First-principles data

Q: What does r²SCAN give for Li2Mg2HfSe5 [C2/m]?
A: The density is 5.16 g/cc, the decomposition energy (negative if stable) is 43 meV/atom and the cohesive energy per atom is 4.02 eV per atom.

Task: estimate the r²SCAN result for SnO [P21/c].
Answer: density 5.46 g/cc, decomposition energy (negative if stable) 44 meV/atom and cohesive energy per atom 4.41 eV per atom
Measurements on SnO (tetragonal, P4/nmm) find a density of 6.446 g/cm³ (273 K) and a cohesive energy of 4.3188 eV per atom (0 K).

Task: estimate the r²SCAN result for MgH3SCl3 [Pm, monoclinic].
Answer: density 2.12 g/cc

Q: What does r²SCAN give for K3TbCl6 [R3]?
A: The density is 2.47 g/cc and the decomposition energy (negative if stable) is 20 meV/atom.

Task: estimate the r²SCAN result for CsScSn [P63/mmc, hexagonal].
Answer: density 3.64 g/cc, cohesive energy per atom 2.72 eV per atom and DOS at the Fermi level 0.042 per eV per atom

Task: estimate the r²SCAN+rVV10 result for Tc3SnAs6 [Cmce].
Answer: density 8.36 g/cc, decomposition energy (negative if stable) -12 meV/atom and cohesive energy per atom 4.46 eV per atom

Task: estimate the r²SCAN result for Cd2Ta2O6Se [Fd-3m, cubic].
Answer: density 8.08 g/cc, decomposition energy (negative if stable) 122 meV/atom and cohesive energy per atom 5.69 eV per atom

Q: What does r²SCAN give for ZrRh [Pm-3m]?
A: The density is 9.12 g/cc, the decomposition energy (negative if stable) is 74 meV/atom, the cohesive energy per atom is 6.35 eV per atom and the DOS at the Fermi level is 0.91 per eV per atom.

Task: estimate the r²SCAN result for Na7InS3 [I4/mmm, tetragonal].
Answer: density 2.37 g/cc, decomposition energy (negative if stable) 37 meV/atom, cohesive energy per atom 2.76 eV per atom and DOS at the Fermi level 0.08 per eV per atom

Task: estimate the r²SCAN result for Cu2GaAlS4 [I-4, tetragonal].
Answer: density 3.95 g/cc and decomposition energy (negative if stable) 1 meV/atom

Q: What does r²SCAN give for Ba2HfTiO6 [Fm-3m, cubic]?
A: The density is 7.29 g/cc and the cohesive energy per atom is 6.74 eV per atom.

Task: estimate the r²SCAN result for Li2GeTeO6 [R3, rhombohedral].
Answer: density 4.96 g/cc, decomposition energy (negative if stable) -19 meV/atom and cohesive energy per atom 4.38 eV per atom

Q: What does r²SCAN give for MnGaH3 [Pm-3m, cubic]?
A: The density is 4.46 g/cc, the decomposition energy (negative if stable) is 342 meV/atom, the cohesive energy per atom is 2.37 eV per atom and the DOS at the Fermi level is 0.20 per eV per atom.

Task: estimate the r²SCAN result for Li21Nb3Rh2Te4 [P4/nmm, tetragonal].
Answer: density 3.06 g/cc, decomposition energy (negative if stable) 27 meV/atom, cohesive energy per atom 2.94 eV per atom and DOS at the Fermi level 0.33 per eV per atom

Task: estimate the r²SCAN result for Sr2TiNbO6 [I4/m, tetragonal].
Answer: density 5.47 g/cc, decomposition energy (negative if stable) -5 meV/atom, cohesive energy per atom 6.47 eV per atom and DOS at the Fermi level 0.22 per eV per atom

Q: What does rev-vdW-DF2 give for SnGe2Te3 [P3m1, trigonal]?
A: The density is 6.15 g/cc and the decomposition energy (negative if stable) is 13 meV/atom.

Q: What does r²SCAN+rVV10 give for cristobalite-type boron arsenate?
A: The density is 3.71 g/cc, the decomposition energy (negative if stable) is -52 meV/atom and the cohesive energy per atom is 5.32 eV per atom.
Experimentally, it has a density of 3.64 g/cm³.

Task: estimate the r²SCAN result for BaTeS3 [Pnma].
Answer: density 4.12 g/cc, decomposition energy (negative if stable) -44 meV/atom and cohesive energy per atom 3.70 eV per atom

Task: estimate the r²SCAN result for LuAuSn [F-43m].
Answer: density 11.32 g/cc, decomposition energy (negative if stable) -163 meV/atom and cohesive energy per atom 4.55 eV per atom

Q: What does r²SCAN give for CaSnF6 [R-3, rhombohedral]?
A: The density is 3.32 g/cc, the decomposition energy (negative if stable) is -90 meV/atom and the cohesive energy per atom is 4.65 eV per atom.

Q: What does r²SCAN give for NaB2AsO6 [P-31c, trigonal]?
A: The density is 3.64 g/cc, the decomposition energy (negative if stable) is 34 meV/atom and the cohesive energy per atom is 5.41 eV per atom.

Task: estimate the r²SCAN+rVV10 result for La2NiZnI [P-6m2, hexagonal].
Answer: density 6.42 g/cc, decomposition energy (negative if stable) -10 meV/atom, cohesive energy per atom 4.09 eV per atom and DOS at the Fermi level 0.56 per eV per atom

Task: estimate the rev-vdW-DF2 result for TaMoPt4 [Pmmm, orthorhombic].
Answer: density 18.85 g/cc, decomposition energy (negative if stable) 25 meV/atom and DOS at the Fermi level 0.60 per eV per atom

Task: estimate the r²SCAN result for Y2Rh3GeH2 [R-3m].
Answer: density 8.13 g/cc, cohesive energy per atom 4.82 eV per atom and DOS at the Fermi level 0.483 per eV per atom

Q: What does r²SCAN+rVV10 give for Li4CdO3 [I-4m2]?
A: The density is 3.95 g/cc, the decomposition energy (negative if stable) is 33 meV/atom and the cohesive energy per atom is 3.84 eV per atom.

Q: What does r²SCAN give for Nb4SnSiC2 [P-6m2]?
A: The density is 7.55 g/cc and the DOS at the Fermi level is 0.51 per eV per atom.

Q: What does r²SCAN give for NbN (niobium nitride) [R-3m, rhombohedral]?
A: The density is 8.30 g/cc, the cohesive energy per atom is 6.81 eV per atom and the DOS at the Fermi level is 0.503 per eV per atom.
When NbN (NaCl type, Fm-3m) is measured, the cohesive energy is 7.49 eV per atom. When NbN (fcc, Fm-3m) is measured, the density is 8.47 g/cm³.

Task: estimate the r²SCAN+rVV10 result for Au2S (gold(I) sulfide) [Pbcm, orthorhombic].
Answer: density 10.15 g/cc and cohesive energy per atom 3.61 eV per atom
In the lab, Au2S (cubic, Pn-3m) shows a density of 11 g/cm³ (298 K).

Q: What does r²SCAN give for GeSiON2 [Cm]?
A: The density is 3.78 g/cc, the decomposition energy (negative if stable) is 51 meV/atom and the cohesive energy per atom is 5.43 eV per atom.

Task: estimate the r²SCAN+rVV10 result for PbSb2Te4 [R-3m, rhombohedral].
Answer: density 6.87 g/cc, decomposition energy (negative if stable) 7 meV/atom and cohesive energy per atom 2.90 eV per atom

Task: estimate the r²SCAN result for NaAlSi2O6 [P43212, tetragonal].
Answer: density 2.54 g/cc, decomposition energy (negative if stable) 27 meV/atom and cohesive energy per atom 6.08 eV per atom
Measurements on NaAlSi2O6 (jadeite, C2/c) find a density of 3.34 g/cm³ (natural jade).

Task: estimate the rev-vdW-DF2 result for BiF5 (bismuth pentafluoride) [I4/m, tetragonal].
Answer: density 5.44 g/cc and decomposition energy (negative if stable) -79 meV/atom
As measured, it has a density of 5.4 g/cm³ (tetragonal).